DFT results

HSE06 on r2SCAN geometries run on low-density a-InGaZnO₄ (ρ = 4.75 g/cm³), O atom (bonded to 1 In and 2 Ga; 3.48 Å from the defect) at an O vacancy (charge 0; the missing O was bonded to 1 In and 1 Ga; nearest metals In at 1.6 Å, Ga at 1.6 Å, In at 3.2 Å, Zn at 3.6 Å and Ga at 3.8 Å) (remark: such values missed their lab check; a learned potential made the glass) finished: ¹⁷O quadrupole coupling C_Q (eQV_zz/h) = 5.79 MHz
DFT (r2SCAN) run on a-In–Ga–Zn–O with cation ratio In:Ga:Zn = 4:1:1, O atom (bonded to 1 In and 2 Ga; 1.71 Å from the defect) at an O vacancy (charge +2; the missing O was bonded to 3 In and 1 Ga; nearest metals Ga at 1.6 Å, In at 2.1 Å, In at 2.5 Å, In at 2.8 Å and In at 3.3 Å) (remark: such values missed their lab check; a learned potential made the glass) finished: ¹⁷O quadrupole coupling C_Q (eQV_zz/h) = 5.66 MHz, electric field gradient asymmetry parameter = 0.29
HSE06 on r2SCAN geometries run on amorphous In-Ga-Zn oxide (In:Ga:Zn = 1:3:2), O atom (bonded to 1 In and 3 Zn; 3.55 Å from the defect) at an O vacancy holding two H (charge +2; as one H on metal and a hydroxyl; the missing O was bonded to 2 In and 1 Ga; nearest metals Ga at 1.9 Å, In at 2.1 Å, In at 2.2 Å, Ga at 3.2 Å and Ga at 3.2 Å) (remark: such values missed their lab check; a learned potential made the glass) finished: ¹⁷O quadrupole coupling C_Q (eQV_zz/h) = -3.78 MHz
HSE06 on r2SCAN geometries run on In₂O₃ with an amorphous structure, O atom (bonded to 4 In; 3.58 Å from the defect) at interstitial H (charge -1; as a hydroxyl; nearest metals In at 2.6 Å, In at 2.7 Å, In at 2.8 Å, In at 2.9 Å and In at 3.0 Å) (remark: such values missed their lab check; a learned potential made the glass; metals trap two of the electrons, and in HSE06 such forms are almost never as stable as charge +1; includes a lasting rearrangement of the glass) finished: ¹⁷O quadrupole coupling C_Q (eQV_zz/h) = 2.21 MHz
DFT (r2SCAN) run on a-In–Ga–Zn–O with cation ratio In:Ga:Zn = 2:3:1, O atom (bonded to 1 In, 1 Ga and 2 Zn; 3.06 Å from the defect) at an O vacancy (charge 0; the missing O was bonded to 1 In and 3 Ga; nearest metals In at 1.8 Å, Ga at 2.0 Å, Ga at 2.3 Å, Ga at 2.3 Å and Zn at 3.5 Å) (remark: such values missed their lab check; a learned potential made the glass) finished: ¹⁷O quadrupole coupling C_Q (eQV_zz/h) = -2.95 MHz, electric field gradient asymmetry parameter = 0.57
HSE06 on r2SCAN geometries run on a-In–Ga–Zn–O with cation ratio In:Ga:Zn = 2:1:1, O atom (bonded to 1 In, 1 Ga and 1 Zn; 3.20 Å from the defect) at interstitial H (charge -1; as H on metal; nearest metals Ga at 1.6 Å, In at 2.1 Å, Ga at 2.9 Å, Ga at 3.3 Å and Ga at 3.7 Å) (remark: such values missed their lab check; a learned potential made the glass; usually not the lowest form at this charge; includes a lasting rearrangement of the glass) finished: ¹⁷O quadrupole coupling C_Q (eQV_zz/h) = 4.98 MHz
r2SCAN with semicore states run on amorphous In-Ga-Zn oxide (In:Ga:Zn = 2:2:1), O atom (bonded to 1 In, 2 Ga and 1 Zn at 1.88 to 2.34 Å), defect-free, quenched sample 3 (remark: such values missed their lab check; a learned potential made the glass) finished: ¹⁷O quadrupole coupling C_Q (eQV_zz/h) = 3.66 MHz
HSE06 on r2SCAN geometries run on non-crystalline In-Zn oxide of metal composition In:Zn = 1:1, O atom (bonded to 2 In and 2 Zn; to 3 In and 1 Zn without the defect; 2.50 Å from the defect) at an O vacancy (charge 0; the missing O was bonded to 2 In and 1 Zn; nearest metals Zn at 1.7 Å, In at 1.7 Å, In at 2.1 Å, In at 3.2 Å and In at 3.4 Å) (remark: such values missed their lab check; a learned potential made the glass) finished: ¹⁷O quadrupole coupling C_Q (eQV_zz/h) = 2.91 MHz